crystal, space group, method, result
CeCo2Be2, I4/mmm, PBE, net moment 0.00 μB/atom
HfNbV4, R-3m, PBE, net moment 0.00 μB/atom
tetragonal Rb₂PtH₂, I4/mmm, HSE06, calculated band gap 2.03 eV
orthorhombic sodium metasilicate, Cmc2₁, r²SCAN, calculated least direct gap 4.93 eV